Calculated properties

compound, symmetry, case, theory, remark, result
HfTaAu, P4/nmm, "(100) surface, 8.6 Å film", DFT (PBEsol), -, surface energy 2.3 J/m²
monoclinic AgIBr₂(1 0 0) surface, C2/m, t_film = 11.0 Å, sX-LDA, -, calculated smallest direct gap 1.255 eV
tetragonal CrRhPt₁₄, P4/mmm, "point defect Ni_Pt (site 5 of 5), site fraction 1/28", vdW-DF2, doubtful, net spin moment of the cell 1.798 μB
RbLiHgF6, P312, -, r2SCAN meta-GGA, -, calculated band gap 0.0 eV
tetragonal YGa₆AlN₈, P4̄2m, "point defect V_N⁰ (next to 3 Ga and 1 Y), 32-atom supercell", DFT (PBEsol), doubtful, net spin moment of the cell 0.429 μB; largest spin moment on one atom 0.070 μB
orthorhombic Cu₂HgSiTe₄, Pmn2₁, -, PET-MAD-S 1.6+D3(BJ) (machine-learned potential), -, shear modulus (Hill average) 21.75 GPa; Young's modulus (Hill average) 57.65 GPa; highest zone-centre vibration of the computed cell 351.5 cm⁻¹; Poisson's ratio (Hill average) 0.325; longitudinal speed of sound in a polycrystal 3.591 km/s; transverse speed of sound in a polycrystal 1.828 km/s
NiZnAs, P4/nmm, "(001) surface, 22.1 Å film", HSE06 hybrid DFT, -, calculated band gap 0.0 eV
monoclinic MgAg₈In₂, C2/m, -, OFR2, doubtful: it includes the strain energy of another functional's geometry, energy of formation -0.1 eV per atom
tetragonal Cs₂MgCl₄(0 0 1) surface, I4/mmm, t_film = 8.4 Å, HSE06 hybrid DFT, -, electron affinity 0.8 eV
trigonal Pu₂O₂S, P3̄m1, "point defect V_Pu⁰, 30-atom supercell", DFT (PBEsol), -, net spin moment of the cell 52 μB; largest spin moment on one atom 4.147 μB
Pd12Bi11AsSb4, P1, -, optB88-vdW, -, density of states within about 0.4 eV of the Fermi level 0.473 states/eV per atom
InGa3N4, I-42m, "(100) surface, 11.6 Å film", HISS, -, ionization potential 5.0 eV
monoclinic NbWMo₂Te₈, Pm, "point defect Sb_Te (site 7 of 8), site fraction 1/32", MS1, -, density of states within about 0.4 eV of the Fermi level 0.344 states/eV per atom
orthorhombic TiMoGe₂Si₂, F222, -, PET-OMAD-S (machine-learned potential), -, volume 14 Å³ per atom
Au5Ag, -, "(10-10) film, about 9 Å thick ({11-20} on the underlying hexagonal axes), with Mg for the outermost Au", DFT (PBEsol), -, work function 3.3 eV
orthorhombic CsAuS(1 0 0) surface, Cmcm, t_film = 10.4 Å, DFT (PBEsol), -, ionization potential 4.0 eV